Within DFT (r2SCAN), NiRu5Al6 intermetallic (Immm) is found to have a 3d orbital population per Ni atom (occupied states) of 8.9, a normalized first moment of the occupied Ni 3d projected density of states about E_F of -1.87 eV, a 4d orbital population per Ru atom (occupied states) of 7.7, a normalized first moment of the occupied Ru 4d projected density of states about E_F of -2.11 eV, a 3p orbital population per Al atom (occupied states) of 2.0 and a normalized first moment of the occupied Al 3p projected density of states about E_F of -3.76 eV.